With r2SCAN meta-GGA, we obtain for Ba8Au2In3 [Cmmm] a states at Fermi level with spin-orbit coupling of 0.93 per eV per atom.
With r²SCAN shifted to the HSE06 gap, we obtain for Ca1 Hf2 O8 W1 [Cmmm, orthorhombic] a refractive index at long wavelengths of 2.13, an electronic permittivity of 4.53, a refractive index at 589 nm of 2.19, a birefringence at long wavelengths of 0.092, a birefringence at 589 nm of 0.093 and a Abbe number of 23.